We ran PBEsol on Ga2InNSb2 (space group Imm2) and found that its energy of formation is -0.04 eV/atom.
We ran optB88-vdW on Ta3Rh5 (space group Cmmm) (remark: doubtful: it includes the strain energy of another functional's geometry) and found that its energy of formation is -0.51 eV/atom.
When VTaGe (space group P4/nmm, No. 129) is calculated with PET-OMAD-S (machine-learned potential), the energy of formation is -0.43 eV/atom.
We ran r2SCAN+D3(BJ) on Ta2Te3Se (space group P-3m1) and found that its energy of formation is -0.51 eV/atom.
We ran optB88-vdW on TaTi₅ (space group Cmmm, No. 65) (remark: doubtful: it includes the strain energy of another functional's geometry) and found that its energy of formation is 0.10 eV/atom.
When Ga₂PtRhTi₂ (space group P6̄m2, No. 187) is calculated with LAK (remark: doubtful: it includes the strain energy of another functional's geometry), the energy of formation is -0.78 eV/atom.
We ran PBEsol on LuRuIn5 (space group P4/mmm) and found that its energy of formation is -0.26 eV/atom.
We ran r2SCAN+SOC on Ir₃Ru (space group Pm3̄m, No. 221) and found that its energy of formation is -0.04 eV/atom.
When ordered GeS₁.₂₅Se₀.₇₅ (space group Pm, No. 6) is calculated with OFR2 (remark: doubtful: it includes the strain energy of another functional's geometry), the energy of formation is -0.24 eV/atom.
When Ga₄BAs₅ (space group I4̄, No. 82) is calculated with PET-MAD-S 1.6 (machine-learned potential), the energy of formation is -0.32 eV/atom.
When InLiNa₂Br₂Cl₄ (space group P1, No. 1) is calculated with vdW-DF3-opt1 (remark: doubtful: it includes the strain energy of another functional's geometry), the energy of formation is -1.65 eV/atom.
We ran r2SCAN on GaRhLa (space group Amm2, No. 38) and found that its energy of formation is -0.82 eV/atom.